DFT results

| formula | symmetry | case | functional | remark | result |
|---|---|---|---|---|---|
| RuFe2Pd | P4/mmm, tetragonal | at 2 GPa | r2SCAN | doubtful | density of states within about 0.4 eV of the Fermi level 0.696 states/eV per atom; largest spin moment on one atom 3.396 μB |
| LaCeB6C6 | R3m, rhombohedral | - | rev-vdW-DF2 | doubtful | density of states within about 0.4 eV of the Fermi level 0.488 states/eV per atom |
| Au3CuSn4 | Pmma, orthorhombic | - | MS2 | - | density of states within about 0.4 eV of the Fermi level 0.358 states/eV per atom |
| TaPt4S10 | C2/m, monoclinic | (100) in-plane biaxial strain of -1% | GFN1-xTB (tight binding) | - | density of states within about 0.4 eV of the Fermi level 0.267 states/eV per atom |
| Pd2As | Cmc2_1, orthorhombic | (001) in-plane biaxial strain of -1.5% | LDA | - | density of states within about 0.4 eV of the Fermi level 0.379 states/eV per atom |
| VSn4S9Se | P3m1, trigonal | - | PBEsol | - | density of states within about 0.4 eV of the Fermi level 0.193 states/eV per atom; spin polarisation near the Fermi level 76.12 %; largest spin moment on one atom 1.202 μB |
| Zr2CN | P4/mmm | +2.4% shear strain between [110] and [001] | r2SCAN | - | density of states within about 0.4 eV of the Fermi level 0.248 states/eV per atom; energy relative to the unstrained cell 3.801 meV/atom; shear stress 3.972 GPa |
| Sr3CrN3 | P63/m | at 10 GPa | r2SCAN | - | density of states within about 0.4 eV of the Fermi level 0.247 states/eV per atom |